DFT results

Crystal	System	Theory	Remark	Result
hydroxylated monoclinic HfO2(-111), with 2.3 terminal OH, 2.3 bridging OH and 2.3 H2O per nm²	recoil ejection of OH from the surface, kick along the outward normal to the group OH as a whole, which has 1 O-Hf bond to the surface and whose O lies 0.56 Å below the highest atom, 1.31 nm² cell at 0 K, one trajectory after a recoil of 8.088 eV	r²SCAN molecular dynamics	the fragment may still share charge with the slab where its flight was stopped	ΔPE at 50.29 fs 4.92 eV; ΔPE at 59.24 fs 5.17 eV; ΔPE at 70.11 fs 5.39 eV; ΔPE at 81.09 fs 5.55 eV
Si(100)-(2×1), with one Br on each dimer atom	one impact of a neutral 50 eV Ar atom, incident along the normal, on a line that passes 0.93 Å from Br 2.1 Å above the top and 0.70 Å from Si at the top, slab at 0 K, depths below the host's highest atom, negative above it	r²SCAN molecular dynamics	one trajectory, not a mean	ΔPE at 0.8 fs -0.01 eV; ΔPE at 5 fs 0.04 eV; ΔPE at 9.2 fs 0.73 eV; ΔPE at 13.5 fs 5.00 eV; ΔPE at 18.2 fs 18.74 eV; ΔPE at 20.4 fs 22.55 eV